DFT results

* MgSiN₂ (112̄0) surface (space group R3m), 9.2 Å thick: GGA-PBEsol average nearest-neighbor distance 1.769 Å, film thickness t from the outermost nuclear positions 8.342 Å, closest atom–atom distance 1.630 Å
* SnSb₂Te₄, neutral tin-site vacancy in a sheet, 28-atom host supercell, chemical potentials taken from the elemental phases: vdW-DF (remark: doubtful: it includes the strain energy of another functional's geometry) ΔEf 1.3 eV
* B3P2Sb (space group P3m1), (11-20) surface, 10.2 Å film: GGA-PBE surface energy 1.1 J m-2
* Ni₃Fe₃CoMn (space group P4̄m2): GGA-PBE electronic DOS in a window of about ±0.4 eV centered on the Fermi energy 1.118 states/eV per atom, DOS spin polarization near EF -34.24 %, maximum local spin moment 2.790 Bohr magnetons
* Zn₆Sr₃SbAs₅ (space group P31m): GGA-PBEsol E_mix (ref. SrZn₂Sb₂ and SrZn₂As₂, both P3̄m1) 8.629 meV atom⁻¹
* Sn₃Cd₂O₈ (110) surface (space group C2/m), 10.9 Å thick: r2SCAN meta-GGA average nearest-neighbor distance 2.058 Å, film thickness t from the outermost nuclear positions 9.821 Å, closest atom–atom distance 1.919 Å
* BiCu₄As₃S₄ (space group Pm): GGA-PBEsol As–neighbour distance averaged over the 2 closest atoms 2.348 Å
* SiGe (space group R3m): PET-OMat-S (machine-learned potential) E_form 0.0 eV atom⁻¹
* LiGaS2 (space group I-42d): MS2 (remark: doubtful: it includes the strain energy of another functional's geometry) E_form -1.1 eV atom⁻¹
* Zr₂HfSe₆ (space group R3̄), two-dimensional (2D) nanosheet, 4-layer stack: DFT-LDA calculated band-gap energy 0.3 eV
* Mg4CdS5 (space group I-4m2), (100) surface, 6.0 Å film: r2SCAN+rVV10 (remark: doubtful: it includes the strain energy of another functional's geometry) surface energy 0.8 J m-2
* δ-MoN (space group P6₃mc), oxygen incorporated on the nitrogen sublattice (site 2 of 2), 1 out of 16: GGA-PBEsol lattice parameter along the a axis 5.677 Å, length of lattice vector c 5.651 Å, average nearest-neighbor distance at the 6-coordinate dopant site 2.225 Å, relative change in volume per atom 0.199 %